{"compound": "indium nitride", "space_group": "P6₃mc", "system": "Ge_N at the inversion domain boundary with the IDB* structure on the (101̄0) plane, charge -1", "method": "r²SCAN", "Bader charge of Ge at the site nearest the fault plane [e]": -0.87, "nearest-neighbour distance of Ge at the site closest to the fault plane [angstrom]": 2.443, "germanium Bader net charge away from the fault (bulk-like site) [e]": -0.80, "shortest interatomic distance to Ge at a site far from the fault [angstrom]": 2.453}
{"compound": "HZO", "space_group": "P1̄", "system": "Ta at an interstitial site (Taᵢ), an ordered alloy", "method": "DD-RSH-CAM", "remark": "a lower state may be missing; spin-orbit coupling matters here, and is left out; less sure for a partly filled d or f shell; this method missed its lab check", "(4+/3+) charge transition level above the VBM [eV]": 3.77, "(4+/3+) charge transition level below the CBM [eV]": 2.74, "(3+/2+) charge transition level above the VBM [eV]": 4.02, "(3+/2+) charge transition level below the CBM [eV]": 2.49, "(2+/+) charge transition level above the VBM [eV]": 4.80, "(2+/+) charge transition level below the CBM [eV]": 1.72}
{"compound": "amorphous multicomponent oxide with In, Ga and Zn cations in a mole ratio of 2:2:1", "system": "O atom (bonded to 1 In, 1 Ga and 1 Zn; 3.41 Å from the defect) at interstitial H (charge +1; as a hydroxyl; nearest metals Ga at 2.2 Å, Ga at 2.5 Å, Ga at 2.7 Å, In at 2.8 Å and Ga at 3.3 Å)", "method": "LAK on r2SCAN geometries", "remark": "such values missed their lab check; a learned potential made the glass", "¹⁷O QCC (C_Q) [MHz]": 4.86}
{"compound": "reaction Cu(iPr-amd)* → Cu(CH3CH(CH2)NC(CH3)NCH(CH3)CH3)* + H* on Al-terminated θ-CuAl2(001) precovered with 21.9 Cu per nm²", "system": "1.83 nm² cell, iPr-amd: N,N'-diisopropylacetamidinate", "method": "RPBE//rev-vdW-DF2", "remark": "the surface itself rearranges; the layer rearranges into a lower form than its reference; counts from the reactant's rearranged layer; the top may be too high, as its layer is in a higher form than the reactant's; the layer is metastable", "intrinsic activation energy of the surface step, from the adsorbed reactant [eV]": 1.70}
{"compound": "polar orthorhombic (Pca21) HfO₂ with Y on 12.5% of the cation sites and compensating vacancies on 3.12% of the O sites", "system": "(001) film at 0% biaxial strain, one quasi-random Hf28Y4O62 cell", "method": "r2SCAN+rVV10", "average Bader charge of Y [e]": 2.25, "average Bader charge of Hf [e]": 2.72, "average Bader charge of O [e]": -1.37}
{"compound": "substitutional F on the O site in amorphous In-Zn-O (In:Zn = 2:1)", "system": "at an O site originally bonded to Zn at 1.90 Å, In at 2.05 Å, In at 2.08 Å, Fermi level at the conduction band minimum, against ½F2 and ½O2", "method": "DD-PBE0", "remark": "a learned potential made the glass; not checked against measurements; one site in one model; the ion has left its site, so it's more like an interstitial near a neutral vacancy; includes a lasting rearrangement of the glass", "formation energy at charge -1 [eV]": 0.09}
{"compound": "aqueous oxidation of the Si-Si bond of Si(OSiH3)3-SiH3 (a cluster model of silicon under its native oxide) by peracetic acid", "system": "3 further explicit waters, etchant at 1 mol/L, multistep oxidation", "method": "r2SCAN-D4/SMD//B3LYP-D4", "remark": "this method missed its lab check", "effective activation Gibbs energy at 25 °C (maximum rise above the lowest preceding minimum, reactants included) [kJ mol⁻¹]": 65.4, "base-10 logarithm of the per-bond Eyring rate in s⁻¹ at 25 °C and an etchant concentration of 1 mol L⁻¹": 1.3}
{"compound": "cobalt aluminide", "space_group": "Pm3̄m", "system": "B interstitial migration", "method": "r2SCAN+rVV10 + harmonic transition-state theory on rescaled r2SCAN geometries and vibrations", "remark": "not checked against measurements; run without spin, though r2SCAN would give the crystal moments; most of the impurity would be trapped at vacancies, so a measured diffusivity would be lower", "log10 of the diffusion coefficient in m²/s at 100 °C": -17.7, "log10 of the diffusion coefficient in m²/s at 400 °C": -12.7, "log10 of the diffusion coefficient in m²/s at 800 °C": -10.3, "apparent activation energy of the diffusion coefficient at 400 °C [eV]": 0.84, "log10 D0 (D0 in m²/s, T = 400 °C)": -6.3}